{"formula": "CaAg4Zn2Al", "sg": "R-3m", "xc": "DFT (r2SCAN)", "average volume per atom [A^3/atom]": 18.6}
{"formula": "KAgHfSe2S", "sg": "P21/m", "xc": "r2SCAN+rVV10", "Hf–S nearest-neighbor distance [Å]": 2.50, "Ag–Se nearest-neighbor distance [Å]": 2.57, "Hf–Se nearest-neighbor distance [Å]": 2.70, "K–Se nearest-neighbor distance [Å]": 3.27}